## clean Cu(100) single-crystal surface, ordered monolayer of the amine C4H11N (R-NH2 → RNH2*, R = butyl)
BEEF-vdW on rev-vdW-DF2 geometries results
remark: not checked against measurements; a small difference, which magnifies errors; at one density or more, not every molecule is bonded to the surface
differential reaction energy per molecule from 3.94 to 4.51 molecules/nm² (negative = favorable): -1.6 eV
differential reaction energy per molecule from 4.51 to 5.26 molecules/nm² (negative = favorable): 0.9 eV

## clean (110) facet of Mo, inhibitor layer of ethanol (bound by EtOH → C2H5O* + ½ H2), 1.54 nm² cell
rev-vdW-DF2//r2SCAN+rVV10 results
remark: r2SCAN+rVV10 missed its lab check on layers' densities and losses
ΔE$_{rxn}$ per added molecule, 0 → 0.7 nm⁻²: -1.87 eV
ΔE$_{rxn}$ per added molecule, 0.7 → 1.3 nm⁻²: -1.76 eV
ΔE$_{rxn}$ per added molecule, 1.3 → 2.6 nm⁻²: -1.82 eV
ΔE$_{rxn}$ per added molecule, 2.6 → 3.3 nm⁻²: -1.72 eV
ΔE$_{rxn}$ per added molecule, 3.3 → 4.6 nm⁻²: -1.59 eV
ΔE$_{rxn}$ per added molecule, 4.6 → 5.2 nm⁻²: -1.07 eV

## WO$_{3}$(001) (monoclinic, clean surface), ordered monolayer of the amine C18H39N (R-NH2 → RNH2*, R = octadecyl)
rev-vdW-DF2 results
remark: not checked against measurements; a small difference, which magnifies errors
differential reaction energy per molecule from 1.84 to 3.69 molecules/nm² (negative = favorable): -3.1 eV

## (0001) face of α-quartz (SiO$_{2}$) carrying 9.7 geminal silanol groups per square nanometre, ordered monolayer of the aminosilane C16H37NSi (O-H* + R-SiMe2(NMe2) → O-SiMe2R* + HNMe2, R = dodecyl)
r2SCAN+rVV10 on rev-vdW-DF2 geometries results
remark: not checked against measurements; a small difference, which magnifies errors
differential reaction energy per molecule from 1.95 to 2.44 molecules/nm² (negative = favorable): -1.1 eV
differential reaction energy per molecule from 2.44 to 3.25 molecules/nm² (negative = favorable): -0.4 eV

## α-Al$_{2}$O$_{3}$(0001) (hydroxylated, 15.3 μ-OH/nm²), ordered monolayer of the aminosilane C10H17NSi (O-H* + R-SiMe2(NMe2) → O-SiMe2R* + HNMe2, R = phenyl)
BEEF-vdW on rev-vdW-DF2 geometries results
remark: not checked against measurements; a small difference, which magnifies errors
differential reaction energy per molecule from 2.04 to 2.56 molecules/nm² (negative = favorable): 1.8 eV

## HfO$_{2}$($\bar{1}$11) (monoclinic, clean surface), ordered monolayer of the thiol C7H8S (R-SH → RS* + H*, R = benzyl, H* on a surface anion)
r2SCAN+rVV10 on rev-vdW-DF2 geometries results
remark: not checked against measurements; a small difference, which magnifies errors; at one density or more, protons moved, so the layer isn't quite the equation's product
differential reaction energy per molecule from 2.29 to 4.58 molecules/nm² (negative = favorable): -1.2 eV

## bare Ru(0001), ordered monolayer of the sulfonic acid C12H26O3S (R-SO3H → RSO3* + ½ H2, R = dodecyl)
rev-vdW-DF2 results
remark: not checked against measurements; a small difference, which magnifies errors
differential reaction energy per molecule from 3.17 to 3.97 molecules/nm² (negative = favorable): -3.0 eV
differential reaction energy per molecule from 3.97 to 4.54 molecules/nm² (negative = favorable): -3.2 eV

## clean (110) facet of W, inhibitor layer of 1-hexyne (bound by BuCCH → C6H9* + ½ H2), 1.48 nm² cell
r2SCAN+rVV10 results
remark: this method missed its lab check on layers' densities and losses; the full layer's count is a toss-up
ΔE$_{rxn}$ per added molecule, 4.7 → 5.4 nm⁻²: -2.77 eV
ΔE$_{rxn}$ per added molecule, 5.4 → 6.1 nm⁻²: -2.23 eV

## bare TiN(100), inhibitor layer of trimethoxy(propyl)silane (bound by Si(nPr)(OMe)3 → SiC5H13O2* + CH3O*), 1.78 nm² cell
RPBE//r2SCAN+rVV10 results
remark: r2SCAN+rVV10 missed its lab check on layers' densities and losses; its electronic state is in doubt
ΔE$_{rxn}$ per added molecule, 0 → 0.6 nm⁻²: 0.45 eV
ΔE$_{rxn}$ per added molecule, 0.6 → 1.1 nm⁻²: 0.76 eV
ΔE$_{rxn}$ per added molecule, 1.1 → 1.7 nm⁻²: 1.66 eV
ΔE$_{rxn}$ per added molecule, 1.7 → 2.2 nm⁻²: 3.11 eV

## clean Cu$_{2}$O(111) surface, ordered monolayer of the alcohol C18H38O (R-OH → RO* + H*, R = octadecyl, H* on a surface anion)
optB88-vdW on rev-vdW-DF2 geometries results
remark: not checked against measurements; a non-stoichiometric surface may be more stable; a small difference, which magnifies errors; at one density or more, not every molecule is bonded to the surface; at one density or more, protons moved, so the layer isn't quite the equation's product; at one density or more, includes a rearrangement of the surface
differential reaction energy per molecule from 3.23 to 4.84 molecules/nm² (negative = favorable): -3.1 eV